Simulation summary

formula & space group & method & enthalpy of formation [eV atom⁻¹] \\
\hline
orthorhombic EuZn2SiGe & Cmcm, No. 63 & PBEsol & -0.44 \\